ωB97X-D3(BJ) gives the gas-phase abstraction Ir(acac)(CO)2 + Cl → Ir(CH3C(O)CHC(CH2)O)(CO)2 + HCl (acac: acetylacetonate) a C–H bond distance (reacting bond, first reactant) of 1.10 Å, a MBO(C–H) for the reacting bond in the first reactant of 0.95, a net charge on the Ir atom in reactant 1 by Hirshfeld partitioning of 0.09 e and a Hirshfeld charge q(C) at the first reactant's reaction site of -0.11 e.

ωB97X-D3(BJ) predicts that the transition state of the gas-phase oxidative addition Ru(chd)(CO)2 + CH4 → RuH(CH3)(chd)(CO)2 (singlet path; chd: 1,3-cyclohexadiene) has a breaking carbon–hydrogen bond distance of 1.67 Å, a breaking-bond C-H MBO of 0.27, a bond-forming Ru···C distance of 2.23 Å, a Ru–C Mayer bond order (forming bond) of 0.71, a bond-forming Ru···H distance of 1.59 Å and a Ru–H Mayer bond order (forming bond) of 0.62.

ωB97X-D3(BJ) gives gaseous CHClI2⁺ (doublet, rearranged, cation of: chlorodiiodomethane) a carbon–hydrogen distance of 1.085 Å, a carbon–chlorine distance of 1.706 Å and a minimum internuclear distance r_min(C–I) of 2.126 Å.

ωB97X-D3(BJ) gives the gas-phase abstraction Ti(N(CH3)2)4 + CH3 → Ti(CH3NCH2)(N(CH3)2)3 + CH4 a C–H bond distance (reacting bond, first reactant) of 1.11 Å, a MBO(C–H) for the reacting bond in the first reactant of 0.94, a net charge on the Ti atom in reactant 1 by Hirshfeld partitioning of 0.51 e and a Hirshfeld charge q(C) at the first reactant's reaction site of -0.06 e.

ωB97X-D3(BJ) gives the gas-phase abstraction Co(tmeda)Cl2 + H → Co(CH3N(CH3)CH2CHN(CH3)CH3)Cl2 + H2 (tmeda: tetramethylethylenediamine) a C–H bond distance (reacting bond, first reactant) of 1.11 Å, a MBO(C–H) for the reacting bond in the first reactant of 0.93, a net charge on the Co atom in reactant 1 by Hirshfeld partitioning of 0.26 e and a Hirshfeld charge q(C) at the first reactant's reaction site of -0.02 e.

ωB97X-D3(BJ) predicts that the SiH₂(CH₃)₂ + OH → SiH₂(CH₂)(CH₃) + H₂O TS (abstraction, gas phase) (doublet path) has a breaking carbon–hydrogen bond distance of 1.20 Å, a breaking-bond C-H MBO of 0.69, a bond-forming O···H distance of 1.35 Å and an O–H Mayer bond order (forming bond) of 0.35.

ωB97X-D3(BJ) gives the product complex of the gas-phase abstraction Ni(dmap)2 + OH → Ni(CH3N(CH3)CH2C(CH3)O)(dmap) + H2O (doublet; dmap: 1-dimethylamino-2-propoxide) a length of the C–H bond that is cleaved in the reaction of 3.91 Å, a C-H Mayer bond order (bond broken by the reaction) of 0.00, a separation of the oxygen and hydrogen atoms between which the reaction forms a bond of 1.02 Å and an O–H Mayer BO (bond made in the reaction) of 0.88.

ωB97X-D3(BJ) predicts that the gas-phase abstraction Ru(EtCp)(dmpd) + OH → Ru(cyclo[C(CH2CH2)CHCHCHCH])(dmpd) + H2O (dmpd: 2,4-dimethylpentadienyl) has a C–H bond distance (reacting bond, first reactant) of 1.10 Å, a MBO(C–H) for the reacting bond in the first reactant of 0.97, a net charge on the Ru atom in reactant 1 by Hirshfeld partitioning of 0.34 e and a Hirshfeld charge q(C) at the first reactant's reaction site of -0.12 e.

ωB97X-D3(BJ) predicts that the transition state of the gas-phase abstraction Ta((CH3)3CN)(N(CH3)2)3 + H → Ta((CH3)3CN)(CH3NCH2)(N(CH3)2)2 + H2 (doublet path) has a breaking carbon–hydrogen bond distance of 1.26 Å, a breaking-bond C-H MBO of 0.62, a forming-bond distance r(H–H) of 1.07 Å and a Mayer BO (H-H, forming) of 0.34.

ωB97X-D3(BJ) gives the gas-phase abstraction Pt(MeCp)(CH3)3 + H → Pt(cyclo[C(CH2)CHCHCHCH])(CH3)3 + H2 a C–H bond distance (reacting bond, first reactant) of 1.10 Å, a MBO(C–H) for the reacting bond in the first reactant of 0.95, a net charge on the Pt atom in reactant 1 by Hirshfeld partitioning of 0.49 e and a Hirshfeld charge q(C) at the first reactant's reaction site of -0.11 e.

ωB97X-D3(BJ) gives the reactant complex (RC) for the abstraction Ga(C₂H₅)₃(g) + H(g) → Ga(CH₃CH)(C₂H₅)₂(g) + H₂(g) (doublet) a length of the C–H bond that is cleaved in the reaction of 1.10 Å, a C-H Mayer bond order (bond broken by the reaction) of 0.94, an internuclear distance R(H–H) of the bond created by the reaction of 2.88 Å and a H–H Mayer bond order (bond formed in the reaction) of 0.00.

ωB97X-D3(BJ) predicts that the gas-phase abstraction Ru(EtCp)(dmpd) + OH → Ru(CH3C(CH2)CHC(CH2)CH2)(EtCp) + H2O (dmpd: 2,4-dimethylpentadienyl) has a C–H bond distance (reacting bond, first reactant) of 1.10 Å, a MBO(C–H) for the reacting bond in the first reactant of 0.96, a net charge on the Ru atom in reactant 1 by Hirshfeld partitioning of 0.34 e and a Hirshfeld charge q(C) at the first reactant's reaction site of -0.11 e.